Calculated properties

We ran PBE on the (001) surface of Si [Ia-3] (10.0 Å film, hydrogen-capped) and found that its computed band gap is 0.42 eV. When bulk Si (BC8, Ia-3) is measured, the band gap is 0.03 eV (direct).

When GaInO6Sc2 [#8] is calculated with revPBE, the computed band gap is 2.45 eV.